When the reaction O-Si(SiCl3)Cl2* + OH → O-Si(SiCl3)Cl(OH)* + Cl (ligand's substitution by a radical; following O-H* + Si2Cl6 → O-Si(SiCl3)Cl2* + HCl; the grafted Si is bonded to one O of the surface; SiCl3 = trichlorosilyl) on SiO2(101) (α-cristobalite, 4.9 single silanols/nm²) (periodic cell with a 1.63 nm² cross section) is calculated with RPBE//r²SCAN+rVV10 (remark: not checked against measurements), the E_ads before reaction (negative = bound) is 0.02 eV, the ΔE_rxn (separated reactants → separated products) is -0.80 eV, the reaction energy ΔE at the best site sampled, with reactants and products at infinite separation is -1.03 eV, the E(adsorbed products before desorption) − E(separated reactants) is -0.65 eV and the energy required to desorb the gaseous product is -0.15 eV.